{"compound": "MgPt2Zn6", "space_group": "C2/m", "method": "r2SCAN meta-GGA", "avg. Bader vol. (Mg) [Å3]": 5.2, "avg. Bader vol. (Pt) [Å3]": 22.5, "avg. Bader vol. (Zn) [Å3]": 13.1}
{"compound": "Nb2O9Sr3Zn", "space_group": "P-3m1", "method": "r2SCAN meta-GGA", "zz component of the Zn electric-field-gradient tensor in its principal axis system [×10²¹ V/m²]": -0.53, "EFG asymmetry parameter η at the Zn site": 0.00, "size of the Zn NMR quadrupolar coupling C_Q [MHz]": 1.55, "maximum zinc nuclear quadrupole resonance (NQR) frequency [MHz]": 0.466, "zz component of the Nb electric-field-gradient tensor in its principal axis system [×10²¹ V/m²]": 0.99, "EFG asymmetry parameter η at the Nb site": 0.00}
{"compound": "Au4GaSc2Zn", "space_group": "R-3m", "method": "r2SCAN meta-GGA", "calculated band gap with SOC [eV]": 0.00}
{"compound": "AlBi2MgO6", "space_group": "P2_1/c", "method": "r2SCAN meta-GGA", "size of the Mg NMR quadrupolar coupling C_Q [MHz]": 1.62, "maximum magnesium nuclear quadrupole resonance (NQR) frequency [MHz]": 0.431, "zz component of the Al electric-field-gradient tensor in its principal axis system [×10²¹ V/m²]": 0.30, "EFG asymmetry parameter η at the Al site": 0.19, "size of the Al NMR quadrupolar coupling C_Q [MHz]": 1.07, "maximum aluminum nuclear quadrupole resonance (NQR) frequency [MHz]": 0.320}
{"compound": "Ca2N3Ta", "space_group": "Cmc2_1", "method": "r2SCAN meta-GGA", "size of the Ta NMR quadrupolar coupling C_Q [MHz]": 2202, "maximum tantalum nuclear quadrupole resonance (NQR) frequency [MHz]": 469}
{"compound": "BaCa2Mg9", "space_group": "R-3m", "method": "r2SCAN meta-GGA", "interband ε_2 at 3 eV": 5.6, "interband ε_2 at 5 eV": 1.9}
{"compound": "Br6VZr", "space_group": "P-31m", "method": "HSE06 hybrid DFT", "max abs(m) in V atomic spheres [Bohr magnetons]": 2.48}
{"compound": "AgF6Rh", "space_group": "P-1", "method": "r2SCAN meta-GGA", "N_v at 300 K [cm^-3]": 1.7e+20, "energy offset ΔE to the next same-spin valence band [eV]": 0.20, "energy offset to the valence-band maximum of the other spin channel [eV]": 0.32}
{"compound": "Cl6FeMnTl", "space_group": "P312", "method": "r2SCAN+U+rVV10", "energy above the convex hull [meV per atom]": 24, "crystal density [g/cm³]": 3.59, "E_form (SOC) [eV per atom]": -1.245}
{"compound": "Ta4Rh5", "space_group": "I4/mmm", "method": "r2SCAN meta-GGA", "DOS(E_F) (with SOC) [per eV per atom]": 0.79, "cohesive energy with SOC [eV per atom]": 6.80}
{"compound": "Na2O13P2V3", "space_group": "Pccn", "method": "r2SCAN+U", "closest P–O contact distance [Å]": 1.53, "closest V–O contact distance [Å]": 1.60, "closest Na–O contact distance [Å]": 2.31}
{"compound": "B6CoCr9", "space_group": "I4/m", "method": "r2SCAN meta-GGA", "chromium 3d occupation number per atom": 5.1, "centre of gravity of the occupied Cr 3d states with respect to the Fermi energy [eV]": -2.77, "cobalt 3d occupation number per atom": 7.7, "centre of gravity of the occupied Co 3d states with respect to the Fermi energy [eV]": -3.29, "boron 2p occupation number per atom": 2.6, "centre of gravity of the occupied B 2p states with respect to the Fermi energy [eV]": -4.49}
{"compound": "AlCuPt2", "space_group": "P4/mmm", "method": "r2SCAN meta-GGA", "remark": "metallic, and in good metals electrons carry most of the heat", "electronic thermal conductivity κ_e at 300 K estimated using the Wiedemann-Franz law [W/(m K)]": 66, "bulk/shear modulus ratio": 2.37, "longitudinal wave velocity [km/s]": 4.84, "shear-wave speed c_s [km/s]": 2.52, "average sound velocity [km/s]": 2.82, "Debye temperature θ_D [K]": 350, "minimum lattice thermal conductivity [W/(m K)]": 0.96}
{"compound": "MoN2F4", "space_group": "P-1", "method": "r2SCAN+U+rVV10", "C24 [GPa]": 0.0, "C25 [GPa]": -1.0, "C26 [GPa]": 1.4, "C34 [GPa]": -0.8, "C35 [GPa]": 0.3, "C36 [GPa]": -1.2}
{"compound": "NaAm3I8", "space_group": "R-3m", "method": "r2SCAN+rVV10", "americium 6d density of states at the Fermi energy per eV per americium atom": 0.052, "americium 5f density of states at the Fermi energy per eV per americium atom": 2.74, "iodine 5p density of states at the Fermi energy per eV per iodine atom": 0.12}
{"compound": "Br6CdCsLa", "space_group": "P-31c", "method": "r2SCAN+rVV10", "zz component of the Cs electric-field-gradient tensor in its principal axis system [×10²¹ V/m²]": -2.05, "EFG asymmetry parameter η at the Cs site": 0.00, "size of the Cs NMR quadrupolar coupling C_Q [MHz]": 0.170, "maximum cesium nuclear quadrupole resonance (NQR) frequency [MHz]": 0.036, "zz component of the La electric-field-gradient tensor in its principal axis system [×10²¹ V/m²]": 0.68, "EFG asymmetry parameter η at the La site": 0.00}
{"compound": "BS2Y3", "space_group": "Fddd", "method": "r2SCAN meta-GGA", "K_0 [GPa]": 88}
{"compound": "Cl12Cr3Cs4K", "space_group": "I4/mmm", "method": "r2SCAN+U+rVV10", "volume per atom [Å³ per atom]": 27.5}
{"compound": "Ca4AlTi3Si4O19F", "space_group": "P-1", "method": "r2SCAN + spin-orbit coupling", "E_g (r2SCAN+SOC) [eV]": 3.54}
{"compound": "BHf3N2", "space_group": "Immm", "method": "r2SCAN meta-GGA", "K_0 [GPa]": 241}
{"compound": "CsCl-type GdRh", "method": "r2SCAN meta-GGA", "total magnetic moment per atom [Bohr magnetons per atom]": 3.48, "experiment": "GdRh (phase not stated): saturation moment per atom = 3.3 μB (4.2 K)"}
{"compound": "KMgIrCl6", "space_group": "P-31c", "method": "r2SCAN+rVV10", "energy above the convex hull [meV per atom]": 26, "cohesive energy E_c [eV per atom]": 3.61, "crystal density [g/cm³]": 3.34, "E_form (SOC) [eV per atom]": -1.595}
{"compound": "C15H12Cl2N2O3", "space_group": "Cc", "method": "r2SCAN+rVV10", "m_e*[010] [m_0]": 1.0, "effective electron mass at 2° to the a* axis [m_0]": 2.6, "effective mass of electrons at an angle of 2° to the crystallographic c axis [m_0]": 49}
{"compound": "La2InSbO7", "space_group": "Imma", "method": "r2SCAN meta-GGA", "indium 5p occupation number per atom": 0.7, "centroid of the occupied In 5p PDOS (E_VBM = 0) [eV]": -2.95, "antimony 5s occupation number per atom": 0.7, "centroid of the occupied Sb 5s PDOS (E_VBM = 0) [eV]": -7.91, "antimony 5p occupation number per atom": 1.1, "centroid of the occupied Sb 5p PDOS (E_VBM = 0) [eV]": -4.54}